First-principles data

Calculations on rhombohedral Ti2TaMo4 (R-3m, #166) with r2SCAN meta-GGA yield a share of sunlight that a flat surface absorbs of 35 %, a plasmonic quality −ε1/ε2 at 633 nm of 0.14, a reflectance at 633 nm of 62 %, a transmittance of daylight through a film 10 nm thick of 17 %, a contrast of the reflectance between polarisations at 633 nm of 7 points and a ratio of the second-greatest to the greatest of the three principal plasma energies of 0.89.
Calculations on hexagonal BaAg3Sb2 (P6/mmm, #191) with r2SCAN meta-GGA yield a density of 7.43 g/cm³, a cohesive energy of 2.85 eV/atom and a states at Fermi level of 0.438 per eV per atom.
Calculations on Ba2NF (I41/amd) with r2SCAN+rVV10 yield a net magnetic moment of 0.0 μB per atom.
With r2SCAN+rVV10, we obtain for tetragonal SrMgBi2 (I4/mmm, #139) a volume of 32 Å³ per atom.
With vdW-DF-cx, we obtain for antifluorite K2O a net magnetic moment of 0.0 μB per atom.
Calculations on hexagonal CsScTe2 (P63/mmc, #194) with r2SCAN meta-GGA yield an electronic permittivity of 7.04.
Calculations on RbCuPdTe5 (P21/m) (temperature: 300, bands: hse06, carriers: electrons, doping: 19) with perturbation theory (r2SCAN) yield an electronic permittivity, as AMSET was given it of 10.0.
Calculations on tetragonal CuI (P4/nmm, #129) with r2SCAN+D4 yield a formation energy of -0.2 eV per atom. Experiment gives CuI (F-43m) a formation enthalpy of -67.8 kJ/mol (298.15 K).